DFT results

crystal  space group  functional  bulk modulus [GPa]
ZnZr$_{4}$N$_{3}$  P6$_{3}$/mmc  r2SCAN meta-GGA  180
HfTi$_{3}$O$_{8}$  P$\bar{4}$m2  r²SCAN+U  194
TiVB$_{2}$C  R$\bar{3}$m  r2SCAN meta-GGA  274
TlBa$_{2}$AgTe$_{3}$  Cmce  r²SCAN+rVV10  33
Ba$_{3}$Zr$_{2}$S$_{7}$  P2$_{1}$/m  r²SCAN+rVV10  52
CoGa$_{5}$O$_{9}$  P$\bar{1}$  r2SCAN meta-GGA  186
Se$_{2}$S$_{7}$  P3$_{1}$  r²SCAN+rVV10  10
Pd8AsS7  P1  r2SCAN meta-GGA  118
TiMoGa$_{2}$Ge$_{2}$  P1  r2SCAN meta-GGA  144
Fe$_{2}$Co$_{2}$BeAs$_{2}$  I4/m  r2SCAN meta-GGA  119
Cr$_{4}$Co$_{2}$IrPt  Pmmn  DFT-LDA  320
MgHf$_{4}$N$_{5}$  I4/m  r2SCAN meta-GGA  258